Within HSE06, ZrAuIn (P63mc) is found to have a formation energy of -0.52 eV/atom.
Within RPA@r²SCAN, PdCu2 (P-3m1) is found to have a formation energy of -0.07 eV/atom.
Within rSCAN, BaAu2SnS2Se2 (C2) (remark: doubtful: it includes the strain energy of another functional's geometry) is found to have a formation energy of -0.85 eV/atom.
ZrPtCuSn (F-43m) was studied in rMS-RPBEl (remark: doubtful: it includes the strain energy of another functional's geometry), where its formation energy equals -0.61 eV/atom.
Within LDA, Cu2HgSnS4 (I-42m) is found to have a formation energy of -0.43 eV/atom.
Within LDA, Mg4PdAl (I422) (remark: doubtful: it includes the strain energy of another functional's geometry) is found to have a formation energy of -0.31 eV/atom.
AsSb3Se2Te4 (R3m) was studied in rVV10, where its formation energy equals -0.14 eV/atom.
BaSrLa4Ca2O10 (I422) was studied in PBEsol, where its formation energy equals -3.03 eV/atom.
Pb3Si5 (I-42m) was studied in LDA (remark: doubtful: it includes the strain energy of another functional's geometry), where its formation energy equals 0.35 eV/atom.
Within MS0, MgAs2S6 (C2/m) (remark: doubtful: it includes the strain energy of another functional's geometry) is found to have a formation energy of -0.20 eV/atom.
Ta5Al (Cmmm) was studied in r²SCAN+D3(BJ)-ATM, where its formation energy equals -0.08 eV/atom.
Ba3GeO5 (P-43m) was studied in HSE06, where its formation energy equals -2.56 eV/atom.
LaIr3Rh2 (P6/mmm) was studied in optB88-vdW, where its formation energy equals -0.39 eV/atom.
SbAl2B2As5 (R3m) was studied in PBEsol, where its formation energy equals 0.15 eV/atom.
Within PET-OMat-S (machine-learned potential), Pb2Mg2STe2Se (Amm2) is found to have a formation energy of -0.71 eV/atom.
BaPdZn2Si (I4mm) was studied in vdW-DF3-opt2, where its formation energy equals -0.44 eV/atom.
ZnGa2O4 (Cmcm) was studied in r²SCAN+D3(BJ)-ATM, where its formation energy equals -1.88 eV/atom.
Co3In2B2 (Cmmm) was studied in LDA (remark: doubtful: it includes the strain energy of another functional's geometry), where its formation energy equals -0.10 eV/atom.
RbLiTe (P-6m2) was studied in AM05, where its formation energy equals -0.97 eV/atom.
Mn4Rh4BiSb3 (P-43m) was studied in HSE06, where its formation energy equals -0.52 eV/atom.
Within RPA@r²SCAN, TaZr3C2N2 (P-6m2) is found to have a formation energy of -1.28 eV/atom.
Within HSE06, RbInF2Cl2 (P4/mmm) is found to have a formation energy of -2.18 eV/atom.
Within PBEsol, BaPd2Cu3 (P6/mmm) is found to have a formation energy of -0.21 eV/atom.
Within PET-OMAD-S (machine-learned potential), Ta2CuAl (I4/mmm) is found to have a formation energy of -0.10 eV/atom.